Computed values

crystal  space group  case  functional  remark  result
RuSr$_{2}$LiO$_{6}$  Fm$\bar{3}$m, cubic  Li$_{Ru}^{0}$ defect, 40-atom supercell  LAK  -  mean density of states in a window of roughly ±0.4 eV centred on E$_{F}$ 0.638 states/eV per atom
TbSeO$_{3}$Cl  Pnma, orthorhombic  (010) facet, 7.0 Å thick  DFT (PBEsol)  -  electron affinity χ 4.99 eV
Pt$_{2}$CoO$_{6}$  P$\bar{3}$1m, trigonal  (10$\bar{1}$1) facet, 12.0 Å thick  DFT (r2SCAN)  -  mean density of states in a window of roughly ±0.2 eV centred on E$_{F}$ 0.413 states/eV per atom; degree of spin polarisation around E$_{F}$ -10.32 %; largest local spin magnetic moment μ$_{spin}$ 2.830 μ_B
ordered In$_{1.5}$Al$_{0.5}$Se$_{3}$  Cm, monoclinic  Hg$_{In}$ defect (4-fold site), on 1 of 12 sublattice sites  rVV10  -  calculated largest eigenvalue gap in the neighborhood of the Fermi level 0.359 eV; calculated gap between the highest occupied and lowest unoccupied levels 0.000 eV
Zn$_{2}$Tl$_{12}$Ba$_{7}$S$_{14}$  P1, triclinic  middle dopant–dopant configuration  r2SCAN+rVV10  -  minimum Zn–Zn separation 4.820 Å
W$_{2}$Zr$_{2}$C$_{3}$  R$\bar{3}$m, rhombohedral  -  DFT (PBEsol)  -  mean density of states in a window of roughly ±0.2 eV centred on E$_{F}$ 0.364 states/eV per atom; G$_{VRH}$ 144.6 GPa; Hill Young's modulus E$_{H}$ 369.8 GPa; elastic stiffness c11 494.0 GPa; elastic stiffness c12 127.6 GPa; elastic stiffness c13 196.1 GPa
Al$_{6}$BP$_{7}$  R3m, rhombohedral  As$_{P}$ defect (site 4 of 7), on 1 of 21 sublattice sites  hybrid DFT (HSE06)  doubtful: it includes the strain energy of another functional's geometry  ΔE$_{sub}$ 0.31 eV
FrAt  Pm$\bar{3}$m, cubic  (110) facet, 16.5 Å thick  hybrid DFT (HSE06)  -  calculated min. direct gap 3.250 eV